Calculated properties

HgBiSb in P2$_1$/m was studied in r²SCAN+rVV10, where its DOS at E$_F$ with SOC equals 0.23 per eV per atom.
Within r²SCAN, BaPt2In2 in I4/mmm is found to have a DOS at E$_F$ with SOC of 0.56 per eV per atom.
Zr$_6$CuTe$_2$ in P$\bar{6}$2m was studied in r²SCAN, where its DOS at E$_F$ with SOC equals 0.47 per eV per atom.
Within r²SCAN, FeNi$_6$Sb in P$\bar{6}$m2 is found to have a DOS at E$_F$ with SOC of 0.80 per eV per atom.
Sc$_2$SbO in Pmmn was studied in r²SCAN, where its DOS at E$_F$ with SOC equals 0.40 per eV per atom.
ScTiIr2 in P4/mmm was studied in r²SCAN, where its DOS at E$_F$ with SOC equals 0.85 per eV per atom and its cohesive energy per atom with spin-orbit coupling (SOC) equals 6.31 eV atom⁻¹.
Within r²SCAN, CuMnNp$_2$O$_8$ in Cmmm is found to have a DOS at E$_F$ with SOC of 0.21 per eV per atom.
Pt$_5$GaSb in P4/mmm was studied in r²SCAN, where its DOS at E$_F$ with SOC equals 0.17 per eV per atom.
Within r²SCAN, LaVSn in P4/nmm is found to have a DOS at E$_F$ with SOC of 0.25 per eV per atom.
Within r²SCAN, La$_3$Pt$_8$Ag in R3m is found to have a DOS at E$_F$ with SOC of 0.58 per eV per atom.
Within r²SCAN, CoZnSn in P21/m is found to have a DOS at E$_F$ with SOC of 0.40 per eV per atom.
Within r²SCAN, LiHg$_2$(NO$_3$)$_2$ in C2/m is found to have a DOS at E$_F$ with SOC of 0.04 per eV per atom.
Within r²SCAN, Pt$_3$Au$_5$ in Cmmm is found to have a DOS at E$_F$ with SOC of 0.51 per eV per atom.
Within r²SCAN, La$_6$CoPdPt$_2$ in R3 is found to have a DOS at E$_F$ with SOC of 0.74 per eV per atom.
La$_2$Pt$_2$Si in Immm was studied in r²SCAN, where its DOS at E$_F$ with SOC equals 0.43 per eV per atom and its cohesive energy per atom with spin-orbit coupling (SOC) equals 5.64 eV atom⁻¹.
Within r²SCAN, Zr$_3$Ti$_3$NiSb$_2$ in P$\bar{6}$2m is found to have a DOS at E$_F$ with SOC of 0.56 per eV per atom.
Within r²SCAN, TaRh$_2$Ir in P4/mmm is found to have a DOS at E$_F$ with SOC of 0.39 per eV per atom and a cohesive energy per atom with spin-orbit coupling (SOC) of 6.79 eV atom⁻¹.
monoclinic Ce₃Pa₂PuN₆ in C2/m was studied in r²SCAN, where its DOS at E$_F$ with SOC equals 0.64 per eV per atom.
Within r²SCAN, Sc6IrZn3 in P21/m is found to have a DOS at E$_F$ with SOC of 0.60 per eV per atom and a cohesive energy per atom with spin-orbit coupling (SOC) of 3.95 eV atom⁻¹.
Within r²SCAN, Y$_2$PtZn$_3$ in Pmm2 is found to have a DOS at E$_F$ with SOC of 0.56 per eV per atom and a cohesive energy per atom with spin-orbit coupling (SOC) of 3.66 eV atom⁻¹.
Within r²SCAN, WMo$_4$Al in C2/m is found to have a DOS at E$_F$ with SOC of 0.51 per eV per atom.
TaCrAl in Amm2 was studied in r²SCAN, where its DOS at E$_F$ with SOC equals 0.56 per eV per atom and its cohesive energy per atom with spin-orbit coupling (SOC) equals 5.03 eV atom⁻¹.
Within r²SCAN+rVV10, La$_5$AlTe$_4$ in I4/m is found to have a DOS at E$_F$ with SOC of 0.44 per eV per atom.
SnTe3 in P4/mmm was studied in r²SCAN+rVV10, where its DOS at E$_F$ with SOC equals 0.46 per eV per atom.